Crystal	Space group	System	Theory	Remark	Result
cobalt monosilicide (CoSi)	#198	freestanding 0.62-nm-thick (110)-oriented thin film, 12 atomic layers, both faces Si-terminated and cut 0.58 Å above the next Co/Si layer, with 3.7 Cl atoms/nm² adsorbed in an ordered layer on the top face, 300 K, current along [001], by projection on atomic spheres	r²SCAN	magnetic here, unlike the bulk, perhaps spuriously; functionals differ widely on its moments; very sensitive to the Fermi level	ballistic conductance projected onto the Cl adsorbate, normalized to the total 1.0 %; fraction of the ballistic conductance carried by layer 1 from the top (Si) 1.0 %; proportion of the total ballistic conductance G_bal on the Co and Si atoms of plane 2 from the top 12.6 %; fraction of the ballistic conductance carried by layer 3 from the top (Co) 26.5 %; fraction of the ballistic conductance carried by layer 4 from the top (Co) 13.2 %; proportion of the total ballistic conductance G_bal on the Co and Si atoms of plane 5 from the top 9.4 %
Os2Al3	#139	freestanding 1.88-nm-thick (101)-oriented thin film, 31 atomic layers, both faces Al-terminated and cut 0.59 Å above the next Al layer, 300 K, current along [010], by projection on atomic spheres	r²SCAN	magnetic here, unlike the bulk, perhaps spuriously; functionals differ widely on its moments	fraction of the ballistic conductance carried by layer 1 from the top (Al) 0.6 %; fraction of the ballistic conductance carried by layer 2 from the top (Al) 1.3 %; fraction of the ballistic conductance carried by layer 3 from the top (Os) 9.3 %; fraction of the ballistic conductance carried by layer 4 from the top (Os) 5.5 %; fraction of the ballistic conductance carried by layer 5 from the top (Al) 0.7 %; fraction of the ballistic conductance carried by layer 6 from the top (Al) 0.3 %
TiN	Fm-3m	free-standing 1.6 nm diameter [100] nanowire, 90 atoms per repeat, as Ti45N45, 300 K, current along the wire, by projection on atomic spheres	r²SCAN	-	fraction of the ballistic conductance carried by undercoordinated atoms 45.0 %
ScAl	#221	freestanding 2.87-nm-thick (100)-oriented thin film, 17 atomic layers, both faces Al-terminated, 300 K, current along [010], by projection on atomic spheres	r²SCAN	-	fraction of the ballistic conductance carried by layer 1 from the top (Al) 1.9 %; fraction of the ballistic conductance carried by layer 2 from the top (Sc) 11.4 %; fraction of the ballistic conductance carried by layer 3 from the top (Al) 1.1 %; fraction of the ballistic conductance carried by layer 4 from the top (Sc) 11.2 %; fraction of the ballistic conductance carried by layer 5 from the top (Al) 1.1 %; fraction of the ballistic conductance carried by layer 6 from the top (Sc) 11.5 %
copper dialuminide (CuAl2)	#140	freestanding 4.8-nm-thick (110)-oriented thin film, 45 atomic layers, both faces Al-terminated and cut 1.35 Å above the next Al layer, 300 K, current along [001], by projection on atomic spheres	r²SCAN	-	fraction of the ballistic conductance carried by layer 13 from the top (Al) 2.0 %; fraction of the ballistic conductance carried by layer 14 from the top (Al) 1.0 %; fraction of the ballistic conductance carried by layer 15 from the top (Cu) 5.0 %; fraction of the ballistic conductance carried by layer 16 from the top (Al) 1.0 %; fraction of the ballistic conductance carried by layer 17 from the top (Al) 2.1 %; fraction of the ballistic conductance carried by layer 18 from the top (Al) 1.0 %
Al3Ir	P63/mmc	free-standing 0.82 nm diameter [0001] nanowire, 27 atoms per repeat, as Al20Ir7, 300 K, current along the wire, by projection on atomic spheres	r²SCAN	partly reconstructed from the ideal cut	fraction of the ballistic conductance carried by undercoordinated atoms 88.0 %
molybdenum (Mo)	#229	freestanding 1.18-nm-thick (111)-oriented thin film, 13 atomic layers, with 5.8 F atoms/nm² adsorbed in an ordered layer on the top face, 300 K, current along [10-1], by projection on atomic spheres	r²SCAN	-	fraction of the ballistic conductance carried by layer 12 from the top 5.6 %; fraction of the ballistic conductance carried by layer 13 from the top 12.6 %
platinum (Pt)	#225	freestanding 0.68-nm-thick (111)-oriented thin film, 3 atomic layers, with 7.5 Cl atoms/nm² adsorbed in an ordered layer on the top face, 300 K, current along [10-1], by projection on atomic spheres	GGA-PBEsol	the adsorbed atoms are so close that they probably repel and overlap	ballistic conductance projected onto the Cl adsorbate, normalized to the total 2.8 %; fraction of the ballistic conductance carried by layer 1 from the top 29.1 %; fraction of the ballistic conductance carried by layer 2 from the top 36.6 %; fraction of the ballistic conductance carried by layer 3 from the top 31.5 %
tantalum mononitride (TaN)	#225	freestanding 0.78-nm-thick (110)-oriented thin film, 5 atomic layers, 300 K, current along [1-10], by projection on atomic spheres	r²SCAN	magnetic here, unlike the bulk, perhaps spuriously	proportion of the total ballistic conductance G_bal on the Ta and N atoms of plane 1 from the top 24.8 %; proportion of the total ballistic conductance G_bal on the Ta and N atoms of plane 2 from the top 17.5 %; proportion of the total ballistic conductance G_bal on the Ta and N atoms of plane 3 from the top 15.3 %
zirconium disilicide (ZrSi2)	#63	freestanding 3.22-nm-thick (010)-oriented thin film, 21 atomic layers, both faces Si-terminated and cut 2.14 Å above the next Zr layer, 300 K, current along [001], by projection on atomic spheres	r²SCAN	-	fraction of the ballistic conductance carried by layer 19 from the top (Si) 1.7 %; fraction of the ballistic conductance carried by layer 20 from the top (Zr) 10.9 %; fraction of the ballistic conductance carried by layer 21 from the top (Si) 12.3 %
ditungsten nitride (W2N)	#141	freestanding 1.18-nm-thick (001)-oriented thin film, 18 atomic layers, both faces W-terminated and cut 0.14 Å above the next N layer, 300 K, current along the more conductive in-plane <100> axis, by projection on atomic spheres	r²SCAN	-	fraction of the ballistic conductance carried by layer 7 from the top (W) 8.8 %; fraction of the ballistic conductance carried by layer 8 from the top (N) 1.1 %; fraction of the ballistic conductance carried by layer 9 from the top (W) 7.0 %; fraction of the ballistic conductance carried by layer 10 from the top (W) 7.0 %; fraction of the ballistic conductance carried by layer 11 from the top (N) 1.1 %; fraction of the ballistic conductance carried by layer 12 from the top (W) 8.8 %
Ni2Al3	#164	freestanding 1-nm-thick (11-20)-oriented thin film, 5 atomic layers, 300 K, current along [0001], by projection on atomic spheres	r²SCAN	-	proportion of the total ballistic conductance G_bal on the Al and Ni atoms of plane 1 from the top 23.7 %; proportion of the total ballistic conductance G_bal on the Al and Ni atoms of plane 2 from the top 18.8 %; proportion of the total ballistic conductance G_bal on the Al and Ni atoms of plane 3 from the top 15.0 %
dinickel silicide (Ni2Si)	#62	freestanding 0.76-nm-diameter nanowire oriented along the [001] direction, 30 atoms per repeat, as Ni20Si10, 300 K, current along the wire, by projection on atomic spheres	r²SCAN	magnetic here, unlike the bulk, perhaps spuriously	fraction of the ballistic conductance carried by undercoordinated atoms 80.0 %
gold (Au)	#225	freestanding 0.71-nm-thick (111)-oriented thin film, 3 atomic layers, with 6.8 H atoms/nm² adsorbed in an ordered layer on the top face, 300 K, current along [10-1], by projection on atomic spheres	r²SCAN	the adsorbed layer is unstable against desorbing as molecules	ballistic conductance projected onto the H adsorbate, normalized to the total 1.6 %; fraction of the ballistic conductance carried by layer 1 from the top 30.3 %; fraction of the ballistic conductance carried by layer 2 from the top 32.3 %; fraction of the ballistic conductance carried by layer 3 from the top 35.8 %
molybdenum phosphide (MoP)	#187	freestanding 3.02-nm-thick (0001)-oriented thin film, 19 atomic layers, both faces Mo-terminated, with 5.5 F atoms/nm² adsorbed in an ordered layer on the top face, 300 K, current along [11-20], by projection on atomic spheres	r²SCAN	-	fraction of the ballistic conductance carried by layer 12 from the top (P) 0.4 %; fraction of the ballistic conductance carried by layer 13 from the top (Mo) 7.6 %; fraction of the ballistic conductance carried by layer 14 from the top (P) 0.4 %; fraction of the ballistic conductance carried by layer 15 from the top (Mo) 8.2 %; fraction of the ballistic conductance carried by layer 16 from the top (P) 0.5 %; fraction of the ballistic conductance carried by layer 17 from the top (Mo) 11.2 %
Mo2N	I41/amd	free-standing 1.19 nm thick (001) film, 18 atomic layers, 300 K, current along the more conductive in-plane <100> axis, by projection on atomic spheres	r²SCAN	-	fraction of the ballistic conductance carried by layer 1 from the top (Mo) 9.2 %; fraction of the ballistic conductance carried by layer 2 from the top (N) 0.8 %; fraction of the ballistic conductance carried by layer 3 from the top (Mo) 8.6 %; fraction of the ballistic conductance carried by layer 4 from the top (Mo) 4.2 %; fraction of the ballistic conductance carried by layer 5 from the top (N) 1.0 %; fraction of the ballistic conductance carried by layer 6 from the top (Mo) 8.9 %